First-principles data

With PBE0-D3(BJ)//ωB97X-D3(BJ), we obtain for the gas-phase dissociative ionization e⁻ + EtNH2 → NHEt + H⁺ + 2 e⁻ (parent molecule: ethylamine) an E$_{th}$ (thermochemical, 0 K) of 17.68 eV.

Calculations on gaseous WO2Br⁺ (singlet, cation of: bromodioxotungsten) with ωB97X-D3(BJ) yield a mode 1 harmonic frequency (6 modes sorted low to high) of 200 cm⁻¹, a mode 2 harmonic frequency (6 modes sorted low to high) of 202 cm⁻¹, a mode 3 harmonic frequency (6 modes sorted low to high) of 325 cm⁻¹, a mode 4 harmonic frequency (6 modes sorted low to high) of 398 cm⁻¹, a mode 5 harmonic frequency (6 modes sorted low to high) of 1074 cm⁻¹ and a mode 6 harmonic frequency (6 modes sorted low to high) of 1131 cm⁻¹.

Calculations on a vacancy of Zn in InGaZnO4 [P2/m] (Ga and Zn ordered in rows, charge -1, spin 1/2, about Cs symmetry, nucleus: Ga with 5 O at 1.85 to 2.18 Å, 4.46 Å from the atom with the most spin, mean of 2 alike) with r²SCAN on HSE06 geometries (remark: this charge is never the stable one; the isotropic part lacks core polarization; in a test radical the isotropic part was over 25% off the all-electron value) yield a Fermi contact term for ⁶⁹Ga of -9.16 MHz and a Ga-69 dipolar hyperfine constant A$_{dip}$ (A∥ = A$_{iso}$ + 2A_dip) of 0.35 MHz.

With transition-state theory on HSE06-D3(BJ)//r²SCAN+rVV10 with a ωB97M-V cluster correction, we obtain for the etch step (*O)3Si(CF3) + HCl(g) → (*O)3SiCl + CHF3(g) (HCl replacing CF3) on α-cristobalite SiO$_2$(101) surface with 4.9 single silanols/nm² (A$_{cell}$ = 1.63 nm²) (remark: r2SCAN+rVV10 missed its lab check on barriers) a log10 reaction rate (s⁻¹ per free site, from gas, 1 Torr, 25 °C) of -40.2, a log10 reaction rate (s⁻¹ per free site, from gas, 1 Torr, 250 °C) of -21.6, a log10 reaction rate (s⁻¹ per free site, from gas, 1 Torr, 600 °C) of -11.7, a log10 of the forward rate constant (s⁻¹) at 25 °C, starting from the adsorbed reactant of -34.8, a log10 of the forward rate constant (s⁻¹) at 250 °C, starting from the adsorbed reactant of -14.5 and a log10 of the forward rate constant (s⁻¹) at 600 °C, starting from the adsorbed reactant of -3.8.